## CoNiSi4 [R-3m], ε_[11-20] = +0.75%, uniaxial
MACE-MPA-0 (machine-learned potential) results
energy relative to the unstrained cell: 0.433 meV/atom
uniaxial stress, positive in tension: 1.388 GPa